Computed values

DD-r2SCAN run on monoclinic HfO2 (space group P21/c), C on O's site next to Nb on Hf's site, in its lowest form at each charge (remark: the supercell may bias an open shell's anisotropy; not checked against measurements) finished: dΔE_f/dε for (001) in-plane biaxial strain (positive in tension), q = -2, ε_F = 0 at the VBM = -116 meV/%, formation energy change per unit tensile strain under [100] uniaxial stress, q = -2, E_F at the valence band maximum = -131 meV/%
HSEsol run on θ-Al₂O₃ (space group C2/m), Mg-on-Al substitution next to a Hf-on-Al substitution (Mg_Al–Hf_Al), most stable geometry for each charge state (remark: the supercell may bias an open shell's anisotropy; not checked against measurements) finished: dΔE_f/dε for (001) in-plane biaxial strain (positive in tension), q = +1, ε_F = 0 at the VBM = -314 meV/%, formation energy change per unit tensile strain under [100] uniaxial stress, q = +1, E_F at the valence band maximum = -76 meV/%